| Crystal | Symmetry | Method | Electronic density of states near the Fermi level (within about 0.2 eV) [states/eV per atom] |
|---|---|---|---|
| WTaN | P4/nmm, tetragonal | PBEsol | 0.260 |